DFT results

According to PBEsol ΔSCF on r2SCAN+rVV10 geometries, a C atom (bonded to 3 H and Al; C-Al 1.95 Å) of intact adsorbed AlMe2Cl on AlN(10-10), with one NH2 on each top Al and one H on each top N (coverage 1.08 per nm²) (remark: its lab check passed, but had no case like this) has a BE(C 1s) relative to E_vac of the surface prior to adsorption (single-line experimental calibration) of 287.47 eV.
According to PBEsol ΔSCF on r2SCAN+rVV10 geometries, a C atom (in C2H5Ga; bonded to 3 H and C) of reacted GaEt3 (split into C2H5Ga (on N) and 2 × C2H5 (on Si)) on bare β-Si3N4(0001) (coverage 0.67 per nm²) (remark: its lab check passed, but had no case like this; the surface is metastable, as it has a lower form; other products may be lower) has a BE(C 1s) relative to E_vac of the surface prior to adsorption (single-line experimental calibration) of 291.19 eV.